Within phonons alone in r²SCAN, at 300 K, ZrTi2GeN [Cmcm] (spin-orbit: if heavy) is found to have a r2SCAN electron-phonon resistivity at 300 K, SOC-corrected where applicable of 28.09 uOhm cm and a r2SCAN electron mean free path at 300 K, including any spin-orbit correction of 7.1 nm.

Within r²SCAN, Ca8Mg2NiPt [P-4m2, tetragonal] is found to have a bulk modulus of 31 GPa.